La4 Mg3 Sn1 (space group R-3m, #166) / r²SCAN / La-5d N(EF) per eV per La atom: 1.41 / La-4f N(EF) per eV per La atom: 0.13 / Sn-5s N(EF) per eV per Sn atom: 0.028 / Sn-5p N(EF) per eV per Sn atom: 0.40
TiNb3V8 (space group P3m1) / r²SCAN / Ti-3d N(EF) per eV per Ti atom: 1.36 / Nb-4d N(EF) per eV per Nb atom: 0.66 / V-3d N(EF) per eV per V atom: 1.08
Ca2 Pd1 Rh1 (space group P4/mmm, #123) / r²SCAN / Ca-3d N(EF) per eV per Ca atom: 0.20 / Rh-4d N(EF) per eV per Rh atom: 0.38 / Pd-4d N(EF) per eV per Pd atom: 0.11
Hf6 Ir1 N1 (space group P-1, #2) / r²SCAN / Hf-5d N(EF) per eV per Hf atom: 0.50 / Ir-5d N(EF) per eV per Ir atom: 0.22 / N-2p N(EF) per eV per N atom: 0.038
B2 La3 Pt13 (space group P6/mmm, #191) / r²SCAN / La-5d N(EF) per eV per La atom: 0.19 / La-4f N(EF) per eV per La atom: 0.039 / Pt-5d N(EF) per eV per Pt atom: 0.84 / B-2p N(EF) per eV per B atom: 0.15
Cu3 Pd4 V2 (space group C2/m, #12) / r²SCAN / V-3d N(EF) per eV per V atom: 1.64 / Pd-4d N(EF) per eV per Pd atom: 0.30 / Cu-3d N(EF) per eV per Cu atom: 0.15
In1 Mg2 Sn1 (space group P4/mmm, #123) / r²SCAN / In-5s N(EF) per eV per In atom: 0.14 / In-5p N(EF) per eV per In atom: 0.37 / Sn-5s N(EF) per eV per Sn atom: 0.069 / Sn-5p N(EF) per eV per Sn atom: 0.44
Ag6 La2 Zn3 (space group P-62m, #189) / r²SCAN / La-5d N(EF) per eV per La atom: 1.49 / La-4f N(EF) per eV per La atom: 0.11 / Ag-4d N(EF) per eV per Ag atom: 0.048 / Zn-3d N(EF) per eV per Zn atom: 0.011
SrNi10P6 (space group Cmce) / r²SCAN / Sr-4d N(EF) per eV per Sr atom: 0.29 / Ni-3d N(EF) per eV per Ni atom: 0.50 / P-3p N(EF) per eV per P atom: 0.42
Br6 Cr2 Tl1 (space group P-31m, #162) / r²SCAN+U+rVV10 / Tl-6s N(EF) per eV per Tl atom: 0.030 / Tl-6p N(EF) per eV per Tl atom: 0.072 / Cr-3d N(EF) per eV per Cr atom: 0.90 / Br-4p N(EF) per eV per Br atom: 0.21
Al1 Ta5 (space group Cmmm, #65) / r²SCAN / Ta-5d N(EF) per eV per Ta atom: 0.88 / Al-3p N(EF) per eV per Al atom: 0.37
yttrium trialuminide (space group P6_3/mmc, #194) / r²SCAN / Y-4d N(EF) per eV per Y atom: 0.34 / Al-3p N(EF) per eV per Al atom: 0.16
Mg12PtIn3 (space group P4/mmm) / r²SCAN / Pt-5d N(EF) per eV per Pt atom: 0.16 / In-5s N(EF) per eV per In atom: 0.057 / In-5p N(EF) per eV per In atom: 0.70
C3 Sb3 Ti4 Zr2 (space group C2/c, #15) / r²SCAN / Zr-4d N(EF) per eV per Zr atom: 0.61 / Ti-3d N(EF) per eV per Ti atom: 0.93 / C-2p N(EF) per eV per C atom: 0.076 / Sb-5s N(EF) per eV per Sb atom: 0.026 / Sb-5p N(EF) per eV per Sb atom: 0.49
Eu2 In4 Ni1 Rh1 (space group Amm2, #38) / r²SCAN / Eu-5d N(EF) per eV per Eu atom: 0.40 / Eu-4f N(EF) per eV per Eu atom: 1.00 / Ni-3d N(EF) per eV per Ni atom: 0.42 / Rh-4d N(EF) per eV per Rh atom: 0.50 / In-5s N(EF) per eV per In atom: 0.050 / In-5p N(EF) per eV per In atom: 0.39
Al3 Ru1 Zr2 (space group R-3m, #166) / r²SCAN / Zr-4d N(EF) per eV per Zr atom: 1.45 / Ru-4d N(EF) per eV per Ru atom: 0.82 / Al-3p N(EF) per eV per Al atom: 0.29
Co2 Mg1 Zr1 (space group P4/mmm, #123) / r²SCAN / Zr-4d N(EF) per eV per Zr atom: 0.23 / Co-3d N(EF) per eV per Co atom: 0.20
Co2 Y3 Zn9 (space group Immm, #71) / r²SCAN / Y-4d N(EF) per eV per Y atom: 1.13 / Co-3d N(EF) per eV per Co atom: 0.67 / Zn-3d N(EF) per eV per Zn atom: 0.012
Bi2 Ca1 Na2 Zn1 (space group Pmc2_1, #26) / r²SCAN+rVV10 / Ca-3d N(EF) per eV per Ca atom: 0.001 / Zn-3d N(EF) per eV per Zn atom: 0.00 / Bi-6s N(EF) per eV per Bi atom: 0.00 / Bi-6p N(EF) per eV per Bi atom: 0.007
Ca6 O8 Ta1 (space group Fm-3m, #225) / r²SCAN / Ca-3d N(EF) per eV per Ca atom: 0.28 / Ta-5d N(EF) per eV per Ta atom: 2.07 / O-2p N(EF) per eV per O atom: 0.083
Mo1 N4 Ti4 (space group I4/m, #87) / r²SCAN / Ti-3d N(EF) per eV per Ti atom: 0.38 / Mo-4d N(EF) per eV per Mo atom: 0.69 / N-2p N(EF) per eV per N atom: 0.070
Cr1 Hf5 Ru4 (space group Pmma, #51) / r²SCAN / Hf-5d N(EF) per eV per Hf atom: 0.19 / Cr-3d N(EF) per eV per Cr atom: 0.64 / Ru-4d N(EF) per eV per Ru atom: 0.14
Cu3 Ir2 La3 (space group Cmcm, #63) / r²SCAN / La-5d N(EF) per eV per La atom: 0.74 / La-4f N(EF) per eV per La atom: 0.064 / Ir-5d N(EF) per eV per Ir atom: 0.34 / Cu-3d N(EF) per eV per Cu atom: 0.10
Pd2 Sn3 Y3 (space group P-62m, #189) / r²SCAN / Y-4d N(EF) per eV per Y atom: 0.55 / Pd-4d N(EF) per eV per Pd atom: 0.13 / Sn-5s N(EF) per eV per Sn atom: 0.049 / Sn-5p N(EF) per eV per Sn atom: 0.38